SrRhTeO6 (P312) / r²SCAN and HSE06 (remark: signs depend on the cell's orientation) / piezoelectric coefficient e14: -0.03 C/m2 / piezoelectric coefficient e22: -0.18 C/m2
Cu2ZnSnSeS3 (P1) / r2SCAN (remark: signs depend on the cell's orientation) / piezoelectric coefficient e11: 0.00 C/m2 / piezoelectric coefficient e12: -0.01 C/m2 / piezoelectric coefficient e13: 0.01 C/m2 / piezoelectric coefficient e14: 0.11 C/m2 / piezoelectric coefficient e15: -0.04 C/m2 / piezoelectric coefficient e16: -0.03 C/m2
Cu2ZnSiS4 (Pc) / r2SCAN (remark: signs depend on the cell's orientation) / piezoelectric coefficient e31: 0.01 C/m2 / piezoelectric coefficient e32: -0.02 C/m2 / piezoelectric coefficient e33: 0.02 C/m2 / piezoelectric coefficient e35: 0.04 C/m2
Be3Mn4Si3O12S (P-43n) / r²SCAN+U and HSE06 (remark: signs depend on the cell's orientation) / piezoelectric coefficient e14: 0.17 C/m2
Ga3VO7 (R3m) / r2SCAN (remark: signs depend on the cell's orientation) / piezoelectric coefficient e15: 0.26 C/m2 / piezoelectric coefficient e22: 0.37 C/m2 / piezoelectric coefficient e31: 0.28 C/m2 / piezoelectric coefficient e33: 0.07 C/m2
La3WO6(BO3) (P63) / r2SCAN (remark: signs depend on the cell's orientation) / piezoelectric coefficient e14: -0.14 C/m2 / piezoelectric coefficient e15: 0.46 C/m2 / piezoelectric coefficient e31: 1.71 C/m2 / piezoelectric coefficient e33: 2.78 C/m2
MgGa2Se4 (I-4) / r²SCAN+rVV10 and r²SCAN (remark: signs depend on the cell's orientation) / piezoelectric coefficient e14: 0.13 C/m2 / piezoelectric coefficient e15: -0.01 C/m2 / piezoelectric coefficient e31: -0.02 C/m2 / piezoelectric coefficient e36: 0.19 C/m2
AgMgGaSe3 (Cm) / r²SCAN+rVV10 and r²SCAN (remark: signs depend on the cell's orientation) / piezoelectric coefficient e31: 0.11 C/m2 / piezoelectric coefficient e32: -0.11 C/m2 / piezoelectric coefficient e33: 0.06 C/m2 / piezoelectric coefficient e35: 0.09 C/m2
In4Sn3O12 (P1) / r2SCAN (remark: signs depend on the cell's orientation) / piezoelectric coefficient e11: -0.28 C/m2 / piezoelectric coefficient e12: 0.08 C/m2 / piezoelectric coefficient e13: 0.11 C/m2 / piezoelectric coefficient e14: -0.12 C/m2 / piezoelectric coefficient e15: -0.04 C/m2 / piezoelectric coefficient e16: 0.10 C/m2
Fe(CO3)(O2) (P1) / r²SCAN+U+rVV10 and HSE06 (remark: signs depend on the cell's orientation) / piezoelectric coefficient e11: 0.30 C/m2 / piezoelectric coefficient e12: 0.12 C/m2 / piezoelectric coefficient e13: -0.16 C/m2 / piezoelectric coefficient e14: -0.02 C/m2 / piezoelectric coefficient e15: -0.01 C/m2 / piezoelectric coefficient e16: 0.46 C/m2
YAgS2 (P-42_1m) / r2SCAN (remark: signs depend on the cell's orientation) / piezoelectric coefficient e14: 0.10 C/m2 / piezoelectric coefficient e36: -0.30 C/m2
ScTaSi2O8 (I-4m2) / r2SCAN (remark: signs depend on the cell's orientation) / piezoelectric coefficient e15: 0.49 C/m2 / piezoelectric coefficient e31: 0.32 C/m2
Ca2ZnZrS5 (Cmc2_1) / r2SCAN (remark: signs depend on the cell's orientation) / piezoelectric coefficient e15: 0.13 C/m2 / piezoelectric coefficient e24: 0.05 C/m2 / piezoelectric coefficient e31: 0.28 C/m2 / piezoelectric coefficient e32: 0.51 C/m2 / piezoelectric coefficient e33: 0.48 C/m2
CaLaMnNbO6 (Pc) / r²SCAN+U and HSE06 (remark: signs depend on the cell's orientation) / piezoelectric coefficient e31: -0.23 C/m2 / piezoelectric coefficient e32: 0.14 C/m2 / piezoelectric coefficient e33: -0.36 C/m2 / piezoelectric coefficient e35: 0.31 C/m2
MgAgP (F-43m) / r2SCAN (remark: signs depend on the cell's orientation) / piezoelectric coefficient e14: -0.21 C/m2
MnGaMoO6 (P4_2nm) / r²SCAN+U and HSE06 (remark: signs depend on the cell's orientation) / piezoelectric coefficient e15: -0.29 C/m2 / piezoelectric coefficient e31: -0.16 C/m2 / piezoelectric coefficient e33: 0.03 C/m2
LiMnFeF6 (P321) / r²SCAN+U and HSE06 (remark: signs depend on the cell's orientation) / piezoelectric coefficient e11: 0.04 C/m2 / piezoelectric coefficient e14: 0.20 C/m2
TaTeO5 (P1) / r2SCAN (remark: signs depend on the cell's orientation) / piezoelectric coefficient e31: 0.38 C/m2 / piezoelectric coefficient e32: 1.15 C/m2 / piezoelectric coefficient e33: 0.09 C/m2 / piezoelectric coefficient e34: -0.10 C/m2 / piezoelectric coefficient e35: -0.11 C/m2 / piezoelectric coefficient e36: -0.64 C/m2
GaZrSbO6 (P4_2nm) / r2SCAN (remark: signs depend on the cell's orientation) / piezoelectric coefficient e15: -0.41 C/m2 / piezoelectric coefficient e31: -0.28 C/m2 / piezoelectric coefficient e33: 0.15 C/m2
Y4O4S3 (Amm2) / r2SCAN (remark: signs depend on the cell's orientation) / piezoelectric coefficient e15: 0.29 C/m2 / piezoelectric coefficient e24: -0.32 C/m2 / piezoelectric coefficient e31: 0.00 C/m2 / piezoelectric coefficient e32: -0.09 C/m2 / piezoelectric coefficient e33: -0.02 C/m2
GaPO3Se (P1) / r2SCAN (remark: signs depend on the cell's orientation) / piezoelectric coefficient e11: -0.04 C/m2 / piezoelectric coefficient e12: -0.09 C/m2 / piezoelectric coefficient e13: -0.13 C/m2 / piezoelectric coefficient e14: 0.03 C/m2 / piezoelectric coefficient e15: 0.03 C/m2 / piezoelectric coefficient e16: 0.03 C/m2
AsP2O7 (P1) / r2SCAN (remark: signs depend on the cell's orientation) / piezoelectric coefficient e21: 0.07 C/m2 / piezoelectric coefficient e22: 0.02 C/m2 / piezoelectric coefficient e23: 0.05 C/m2 / piezoelectric coefficient e24: 0.29 C/m2 / piezoelectric coefficient e25: -0.14 C/m2 / piezoelectric coefficient e26: 0.15 C/m2
AgVP2Se6 (P1) / r²SCAN+rVV10 and HSE06 (remark: signs depend on the cell's orientation) / piezoelectric coefficient e31: -0.02 C/m2 / piezoelectric coefficient e32: 0.00 C/m2 / piezoelectric coefficient e33: -0.03 C/m2 / piezoelectric coefficient e34: -0.03 C/m2 / piezoelectric coefficient e35: 0.00 C/m2 / piezoelectric coefficient e36: 0.01 C/m2
Sr4Sn4O11 (P1) / r2SCAN (remark: signs depend on the cell's orientation) / piezoelectric coefficient e11: -1.20 C/m2 / piezoelectric coefficient e12: -0.43 C/m2 / piezoelectric coefficient e13: -0.91 C/m2 / piezoelectric coefficient e14: -0.31 C/m2 / piezoelectric coefficient e15: 0.25 C/m2 / piezoelectric coefficient e16: 0.70 C/m2
Ba2ZnSe2F2 (P-4m2) / r2SCAN (remark: signs depend on the cell's orientation) / piezoelectric coefficient e15: 0.01 C/m2 / piezoelectric coefficient e31: -0.04 C/m2
LaInGeS4 (P2_1) / r²SCAN+rVV10 and r²SCAN (remark: signs depend on the cell's orientation) / piezoelectric coefficient e14: -0.03 C/m2 / piezoelectric coefficient e16: 0.21 C/m2 / piezoelectric coefficient e21: -0.04 C/m2 / piezoelectric coefficient e22: -0.10 C/m2 / piezoelectric coefficient e23: 0.26 C/m2 / piezoelectric coefficient e25: -0.03 C/m2
Sr4GeTe5 (I4) / r²SCAN+rVV10 and r²SCAN (remark: signs depend on the cell's orientation) / piezoelectric coefficient e14: 0.19 C/m2 / piezoelectric coefficient e15: -0.66 C/m2 / piezoelectric coefficient e31: -0.11 C/m2 / piezoelectric coefficient e33: -0.08 C/m2
GdY3O6 (C2) / r²SCAN and HSE06 (remark: signs depend on the cell's orientation) / piezoelectric coefficient e14: 0.00 C/m2 / piezoelectric coefficient e16: 0.01 C/m2 / piezoelectric coefficient e21: 0.03 C/m2 / piezoelectric coefficient e22: 0.04 C/m2 / piezoelectric coefficient e23: 0.03 C/m2 / piezoelectric coefficient e25: 0.00 C/m2
SrAg2GeSeS3 (P1) / r2SCAN (remark: signs depend on the cell's orientation) / piezoelectric coefficient e11: -0.06 C/m2 / piezoelectric coefficient e12: 0.19 C/m2 / piezoelectric coefficient e13: 0.10 C/m2 / piezoelectric coefficient e14: 0.07 C/m2 / piezoelectric coefficient e15: 0.01 C/m2 / piezoelectric coefficient e16: -0.04 C/m2
HfGeTe4 (Cmc2_1) / r²SCAN+rVV10 and r²SCAN (remark: signs depend on the cell's orientation) / piezoelectric coefficient e15: 0.12 C/m2 / piezoelectric coefficient e24: 0.27 C/m2 / piezoelectric coefficient e31: -0.09 C/m2 / piezoelectric coefficient e32: 0.25 C/m2 / piezoelectric coefficient e33: 0.23 C/m2
Cu2BeSiTe4 (I-42m) / r²SCAN+rVV10 and r²SCAN (remark: signs depend on the cell's orientation) / piezoelectric coefficient e14: -0.16 C/m2 / piezoelectric coefficient e36: -0.12 C/m2
MgCd3Te4 (I-42m) / r²SCAN+rVV10 and r²SCAN (remark: signs depend on the cell's orientation) / piezoelectric coefficient e14: 0.11 C/m2 / piezoelectric coefficient e36: 0.11 C/m2